Simulation summary

reaction MoCp2Cl2* + Zn* → MoCp2Cl* + ZnCl* on Mo(110) by optB88-vdW//rev-vdW-DF2 (remark: the same calculation in rev-vdW-DF2 missed its lab check; the path may rise further; the barrier may be far too high, as the path may not begin at the reactant's lowest pose; only an estimate, as no saddle converged) -> activation barrier from the separately adsorbed reactants 2.38 eV
reaction Ru(acac)3* + O* → Ru(acac)2* + CH3C(O)2CHC(CH3)O* on Ru(10-15), acac: acetylacetonate by RPBE//rev-vdW-DF2 (remark: the saddle is only one stage's, and another may be higher; the barrier may be far too high, as the path may not begin at the reactant's lowest pose; DFT didn't follow the whole path) -> activation barrier from the separately adsorbed reactants 2.39 eV